First-principles data

crystal & space group & case & theory & remark & result \\
\hline
MoN & Pnma & Ru in solid solution, Δμ$_{i}$ ≤ 0 and vacancy E$_{f}$ ≥ 0 as the only bounds on the rich limits, no limits from other compounds & r²SCAN & not checked against measurements; the perfect host can distort, which makes this less sure; this route is in doubt & equilibrium activation energy of diffusion as an interstitial, from its most stable site (Mo-rich) 8.06 eV; equilibrium activation energy of diffusion as an interstitial, from its most stable site (N-rich) 9.09 eV \\
TaC & Fm$\bar{3}$m & Ag in solid solution, Δμ$_{i}$ ≤ 0 and vacancy E$_{f}$ ≥ 0 as the only bounds on the rich limits, no limits from other compounds & r²SCAN & not checked against measurements & equilibrium activation energy of diffusion as an interstitial, from its most stable site (Ta-rich) 8.63 eV; equilibrium activation energy of diffusion as an interstitial, from its most stable site (C-rich) 9.26 eV \\
V$_{2}$N & P$\bar{3}$1m & W in solid solution, Δμ$_{i}$ ≤ 0 and vacancy E$_{f}$ ≥ 0 as the only bounds on the rich limits, no limits from other compounds & PBEsol on r²SCAN geometries & not checked against measurements; this route is in doubt & equilibrium activation energy of diffusion as an interstitial, from its most stable site (V-rich) 7.06 eV; equilibrium activation energy of diffusion as an interstitial, from its most stable site (N-rich) 8.74 eV \\
TiC & Fm-3m & dissolved Si, rich limits set by the pure elements or spontaneous vacancies, ignoring other compounds & RPBE on r²SCAN geometries & not checked against measurements & equilibrium activation energy of diffusion as an interstitial, from its most stable site (Ti-rich) 4.92 eV; equilibrium activation energy of diffusion as an interstitial, from its most stable site (C-rich) 5.17 eV \\
TiSi2 & Fddd & dissolved Li, rich limits set by the pure elements or spontaneous vacancies, ignoring other compounds & optB86b-vdW on r²SCAN geometries & not checked against measurements & equilibrium activation energy of diffusion as an interstitial, from its most stable site (Ti-rich) 2.09 eV; equilibrium activation energy of diffusion as an interstitial, from its most stable site (Si-rich) 1.78 eV \\
TiB$_{2}$ & P6/mmm & Ni in solid solution, Δμ$_{i}$ ≤ 0 and vacancy E$_{f}$ ≥ 0 as the only bounds on the rich limits, no limits from other compounds & optB86b-vdW on r²SCAN geometries & not checked against measurements; may not be converged with the cell's size; this route is in doubt & equilibrium activation energy of diffusion as an interstitial, from its most stable site (Ti-rich) 5.85 eV; equilibrium activation energy of diffusion as an interstitial, from its most stable site (B-rich) 5.93 eV \\
Ta$_{2}$N & P$\bar{3}$1m & Li in solid solution, Δμ$_{i}$ ≤ 0 and vacancy E$_{f}$ ≥ 0 as the only bounds on the rich limits, no limits from other compounds & optB86b-vdW on r²SCAN geometries & not checked against measurements & equilibrium activation energy of diffusion as an interstitial, from its most stable site (Ta-rich) 4.62 eV; equilibrium activation energy of diffusion as an interstitial, from its most stable site (N-rich) 6.16 eV \\
TaSi$_{2}$ & P6$_{2}$22 & Ru in solid solution, Δμ$_{i}$ ≤ 0 and vacancy E$_{f}$ ≥ 0 as the only bounds on the rich limits, no limits from other compounds & RPBE on r²SCAN geometries & not checked against measurements & equilibrium activation energy of diffusion as an interstitial, from its most stable site (Ta-rich) 3.93 eV; equilibrium activation energy of diffusion as an interstitial, from its most stable site (Si-rich) 5.22 eV \\
MoSi2 & I4/mmm & dissolved Ag, rich limits set by the pure elements or spontaneous vacancies, ignoring other compounds & PBEsol on r²SCAN geometries & not checked against measurements; may not be converged with the cell's size; this route is in doubt & equilibrium activation energy of diffusion as an interstitial, from its most stable site (Mo-rich) 7.05 eV; equilibrium activation energy of diffusion as an interstitial, from its most stable site (Si-rich) 6.81 eV \\
Hf & P6$_{3}$/mmc & Ru in solid solution & r²SCAN & this method missed its lab check; this route is in doubt & equilibrium activation energy of diffusion as an interstitial, from its most stable site 1.64 eV \\
Ti$_{5}$Si$_{3}$ & P6$_{3}$/mcm & Sn in solid solution, Δμ$_{i}$ ≤ 0 and vacancy E$_{f}$ ≥ 0 as the only bounds on the rich limits, no limits from other compounds & optB86b-vdW on r²SCAN geometries & not checked against measurements; this route is in doubt & equilibrium activation energy of diffusion as an interstitial, from its most stable site (Ti-rich) 4.31 eV; equilibrium activation energy of diffusion as an interstitial, from its most stable site (Si-rich) 2.89 eV \\
Mo$_{2}$N & I4$_{1}$/amd & Al in solid solution, Δμ$_{i}$ ≤ 0 and vacancy E$_{f}$ ≥ 0 as the only bounds on the rich limits, no limits from other compounds & r²SCAN & not checked against measurements; the host's order may not be its lowest; the perfect host can distort, which makes this less sure; a lower, rearranged form of the interstitial may be missing; a lower, disordered structure isn't counted; this route is in doubt & equilibrium activation energy of diffusion as an interstitial, from its most stable site (Mo-rich) 6.52 eV; equilibrium activation energy of diffusion as an interstitial, from its most stable site (N-rich) 6.55 eV \\
Ta$_{4}$N$_{3}$ & I4/mmm & Cu in solid solution, ordered compound, chemical-potential bounds set by the pure elements or by vacancy formation energy reaching zero, other compounds ignored & optB86b-vdW on r²SCAN geometries & not checked against measurements; this route is in doubt & equilibrium activation energy of diffusion as an interstitial, from its most stable site (Ta-rich) 5.88 eV; equilibrium activation energy of diffusion as an interstitial, from its most stable site (N-rich) 6.68 eV \\
Nb & Im$\bar{3}$m & Ru in solid solution & RPBE on r²SCAN geometries & the same calculation in r2SCAN missed its lab check & equilibrium activation energy of diffusion as an interstitial, from its most stable site 3.49 eV \\
Ti$_{2}$N & P4$_{2}$/mnm & Ag in solid solution, Δμ$_{i}$ ≤ 0 and vacancy E$_{f}$ ≥ 0 as the only bounds on the rich limits, no limits from other compounds & PBEsol on r²SCAN geometries & not checked against measurements & equilibrium activation energy of diffusion as an interstitial, from its most stable site (Ti-rich) 1.60 eV; equilibrium activation energy of diffusion as an interstitial, from its most stable site (N-rich) 3.81 eV \\
Nb$_{4}$N$_{3}$ & I4/mmm & Ru in solid solution, Δμ$_{i}$ ≤ 0 and vacancy E$_{f}$ ≥ 0 as the only bounds on the rich limits, no limits from other compounds & r²SCAN & not checked against measurements & equilibrium activation energy of diffusion as an interstitial, from its most stable site (Nb-rich) 6.16 eV; equilibrium activation energy of diffusion as an interstitial, from its most stable site (N-rich) 7.79 eV \\